Simulation summary

Compound, Symmetry, System, Method, Result
cubic Ni3Sn, "Fm-3m, No. 225", at 8 GPa, v2-sregTM, density of states within about 0.2 eV of the Fermi level 0.664 states/eV per atom; mean Fermi velocity 4.873 10⁵ m/s
trigonal TaNb3Ni8, "P3m1, No. 156", "+1% biaxial strain in the (10-10) plane, other dimensions held", PBEsol, "density of states within about 0.4 eV of the Fermi level 1.338 states/eV per atom; energy relative to the unstrained cell 3.787 meV/atom; mean in-plane stress, positive in tension 5.095 GPa"
Ca2MgNi4Al3, P-4m2, -, MACE-MPA-0 (machine-learned potential), formation energy -0.36 eV per atom
tetragonal K3Na2AuO2Te, "P-4m2, No. 115", -, HSE06, calculated smallest direct gap 2.864 eV; hole mass (harmonic mean over directions) 1.099 m_e